Pd3Nb2 (space group Immm, No. 71), +3% [010] uniaxial strain, lateral dimensions fixed by PBEsol (remark: without LO-TO splitting) -> highest-frequency Γ mode without LO–TO splitting 195 1/cm
W3NiB4 (space group Cm, No. 8) by PBEsol (remark: without LO-TO splitting) -> highest-frequency Γ mode without LO–TO splitting 762 1/cm
AlRuNb4N2 (space group P-6m2, No. 187) by PBEsol (remark: without LO-TO splitting) -> highest-frequency Γ mode without LO–TO splitting 580 1/cm
NbLaBa2O6 (space group C2/m, No. 12) by HSE06 (remark: without LO-TO splitting) -> highest-frequency Γ mode without LO–TO splitting 778 1/cm
Ge5SSe3Te (space group R3m, No. 160), biaxially strained by +1% in the (0001) plane by PET-OMAD-S (machine-learned potential) (remark: without LO-TO splitting) -> highest-frequency Γ mode without LO–TO splitting 236 1/cm
PdIrV (space group P63/mmc, No. 194), fixed VIrCo cell by SevenNet-0 (machine-learned potential) (remark: without LO-TO splitting) -> highest-frequency Γ mode without LO–TO splitting 292 1/cm
Pt5Ag (space group C2/m, No. 12) by HSE06 (remark: without LO-TO splitting) -> highest-frequency Γ mode without LO–TO splitting 209 1/cm
AsOF (space group P21, No. 4) by PET-OMat-S+D3(BJ) (machine-learned potential) (remark: without LO-TO splitting) -> highest-frequency Γ mode without LO–TO splitting 757 1/cm